Simulation summary

Formula, Symmetry, Case, Functional, Average volume per atom [Å^3/atom]
CrGaBr2F, P4/mmm, spins ferromagnetic, PBEsol, 21.4
Pb2CSn, "Ama2, no. 40", -, r²SCAN, 26.2
NbRuN, "P4/nmm, no. 129", -, PBEsol, 11.8
Cs2ScCl5, P4/mmm, -, MS0, 36.5